Simulation summary

According to r²SCAN, Au₆YZr in #25 has a reflectance at 450 nm of 41 %, a reflectance at 550 nm of 51 %, a reflectance at 633 nm of 54 % and a reflectance at 650 nm of 54 %.
According to r²SCAN, Ag₂AlAu in #12 has a reflectance at 450 nm of 65 %, a reflectance at 550 nm of 67 %, a reflectance at 633 nm of 69 % and a reflectance at 650 nm of 70 %.
According to r²SCAN, Al₅Ca₂SnSr₃ in #187 has a reflectance at 450 nm of 54 %, a reflectance at 550 nm of 55 %, a reflectance at 633 nm of 56 % and a reflectance at 650 nm of 54 %.
At the r²SCAN level, Co₂Hf₃Mn in #123 shows a reflectance at 450 nm of 51 %, a reflectance at 550 nm of 48 %, a reflectance at 633 nm of 46 % and a reflectance at 650 nm of 46 %.